Calculated properties

orthorhombic CuZn2Ga [#62] by a learned potential, Reuss's bound at 300 K, on a structure that the potential relaxed and DFT didn't → MLIP-predicted bulk modulus (Reuss average) at 300 K 68.7 GPa